Simulation summary

Q: What does DFT (r2SCAN) give for substitutional Ge on the Ga site (Ge_Ga) in tetragonal GaPt4Si (P4/mmm) (sublattice concentration 1/4)?
A: The a is 4.055 Å, the lattice parameter c is 5.782 Å, the mean dopant-site bond length (CN = 8) is 2.508 Å and the change in cell volume per atom is 0.113 %.

Q: What does DFT (r2SCAN) give for In substituting for Hg in Cu2HgSiSSe3 (Cm) (20% In)?
A: The a is 8.124 Å, the b lattice parameter is 8.102 Å, the lattice parameter c is 6.641 Å, the mean dopant-site bond length (CN = 4) is 2.698 Å and the change in cell volume per atom is 0.663 %.

Task: estimate the DFT (r2SCAN) result for hexagonal Co2NiGe2 (P-6m2) (remark: not the ground state).
Answer: a 3.913 Å and lattice parameter c 4.835 Å

Q: What does DFT (r2SCAN) give for substitutional vanadium on the Zr site (site 2 of 2) in monoclinic Zr3Mg2O8 (C2/m) (sublattice concentration 1/6)?
A: The a is 10.03 Å, the b lattice parameter is 6.157 Å, the lattice parameter c is 5.390 Å, the mean dopant-site bond length (CN = 6) is 1.972 Å and the change in cell volume per atom is -2.937 %.

Task: estimate the DFT (r2SCAN) result for Zr substituting for Ti in Ti2Ni3Si4 (P21/c) (1 in 8).
Answer: a 7.158 Å, b lattice parameter 6.683 Å, lattice parameter c 5.049 Å, mean dopant-site bond length (CN = 18) 2.931 Å and change in cell volume per atom 1.172 %

Q: What does DFT (r2SCAN) give for Sc2GaAl2N5 (R3m)?
A: The a is 3.029 Å and the lattice parameter c is 36.75 Å.

Q: What does DFT (r2SCAN) give for substitutional Zr on the Hf site (Zr_Hf) (next to 4 C and 2 N) in tetragonal NbHf2CN2 (I4mm) (sublattice concentration 1/10)?
A: The a is 3.200 Å, the lattice parameter c is 13.63 Å, the mean dopant-site bond length (CN = 6) is 2.294 Å and the change in cell volume per atom is 0.307 %.

Q: What does DFT (r2SCAN) give for substitutional In on the Nb site (In_Nb) in tetragonal IrNb (P4/mmm) (sublattice concentration 1/16)?
A: The a is 2.869 Å, the lattice parameter c is 3.862 Å, the mean dopant-site bond length (CN = 12) is 2.858 Å and the change in cell volume per atom is 0.391 %.